{"formula": "rock-salt ZrN", "sg": "Fm-3m", "xc": "revPBE", "near-Fermi-level density of states (DOS, window half-width ≈ 0.2 eV) [states/eV per atom]": 0.342}
{"formula": "CoMnSr2O6", "sg": "P4/mmm, #123", "case": "(110)-plane biaxial strain: -1.5%, cell clamped out of plane", "xc": "PBE", "near-Fermi-level density of states (DOS, window half-width ≈ 0.2 eV) [states/eV per atom]": 0.569, "spin polarization P close to the Fermi level [%]": 7.95, "largest atomic spin magnetic moment [Bohr magnetons]": 2.278, "elastic strain energy [meV/atom]": 5.930, "mean in-plane normal stress in the tension-positive convention [GPa]": -5.867}
{"formula": "TaBiSr2O6", "sg": "P4/mmm, #123", "xc": "LAK", "near-Fermi-level density of states (DOS, window half-width ≈ 0.2 eV) [states/eV per atom]": 0.086}
{"formula": "Ga2La", "sg": "P6/mmm, #191", "case": "same cell size and shape as SrGa2", "xc": "LDA", "near-Fermi-level density of states (DOS, window half-width ≈ 0.2 eV) [states/eV per atom]": 0.586, "average band velocity magnitude at EF [10⁵ m/s]": 4.589}